Calculated properties

Na5HCl2F2 (C2/m, #12) was studied in DFT (r2SCAN), where its enthalpy of formation equals -2.02 eV atom⁻¹.
The (100) surface of Zr4N3 (I4/mmm) (4.5 Å film) was studied in DFT-LDA (remark: doubtful: it includes the strain energy of another functional's geometry), where its surface energy per unit area equals 1.97 J m⁻².
Within SevenNet-0 (machine-learned potential), Ca2Pt3Cu (R-3m, #166) is found to have a G_VRH of 33.80 GPa, a polycrystalline Young's modulus (Hill) of 92.78 GPa, an elastic constant C11 of 194.7 GPa, an elastic constant C12 of 110.1 GPa, an elastic constant C13 of 82.59 GPa and an elastic constant C33 of 163.9 GPa.
Within DFT (r2SCAN), the (100) surface of Mg2MnSe3 (Imm2) (4.2 Å film) (remark: not the ground state) is found to have a surface energy per unit area of 0.46 J m⁻².